Computed values

underdense amorphous InGaZnO4 of density 5.53 g/cm³, Zn atom (bonded to 5 O at 1.92 to 2.33 Å), melt-quench model no. 2, without defects
functional: DFT (r2SCAN)
remark: such values missed their lab check; a learned potential made the glass
C_Q (e²qQ/h) of ⁶⁷Zn: 17.5 MHz
EFG asymmetry parameter η: 0.67

amorphous indium gallium zinc oxide with an atomic ratio of In:Ga:Zn = 1:1:4, Zn atom (bonded to 4 O; 3.61 Å from the defect) at an O vacancy holding one H (charge -1; as H on metal; the missing O was bonded to 1 In and 3 Zn; nearest metals Zn at 1.6 Å, Zn at 1.8 Å, In at 2.0 Å, Zn at 2.1 Å and Zn at 3.5 Å)
functional: HSE06 on r2SCAN geometries
remark: such values missed their lab check; a learned potential made the glass; it may ionize in a larger cell; metals trap two of the electrons, and in HSE06 such forms are almost never as stable as charge +1
C_Q (e²qQ/h) of ⁶⁷Zn: -33.5 MHz

amorphous In-Zn oxide (In:Zn = 1:2), Zn atom (bonded to 4 O; 3.83 Å from the defect) at an O vacancy (charge 0; the missing O was bonded to 1 In and 3 Zn; nearest metals In at 1.3 Å, Zn at 1.7 Å, Zn at 2.4 Å, Zn at 2.6 Å and Zn at 3.5 Å)
functional: DFT (r2SCAN)
remark: such values missed their lab check; a learned potential made the glass
C_Q (e²qQ/h) of ⁶⁷Zn: -15.1 MHz
EFG asymmetry parameter η: 0.34

amorphous indium gallium zinc oxide with an atomic ratio of In:Ga:Zn = 5:1:6, Zn atom (bonded to 4 O at 1.90 to 2.16 Å), melt-quench model no. 2, without defects
functional: HSE06 on r2SCAN geometries
remark: such values missed their lab check; a learned potential made the glass; the sign means little, as η is near 1
C_Q (e²qQ/h) of ⁶⁷Zn: -24.0 MHz